Calculated properties

Within GGA-PBE, Ir3La (R-3m) (nonmagnetic calculation) is found to have a formation energy of -0.5 eV per atom.